First-principles data

| Compound | Space group | Case | Method | Largest atomic spin magnetic moment [μ_B] |
|---|---|---|---|---|
| double perovskite La₂FeCoO₆ | No. 148 | - | r2SCAN meta-GGA | 3.880 |
| EuAl₂Ge₂(112̄0) surface | No. 164 | 8.4 Å film | HSE06 hybrid DFT | 6.956 |
| In₂Ga₂P₃As | No. 6 | neutral Ga_P center (site 3 of 6), 32-atom cell | GGA-PBEsol | 0.011 |
| ZnVO₃(010) surface | No. 63 | 20.3 Å film | HSEsol | 0.787 |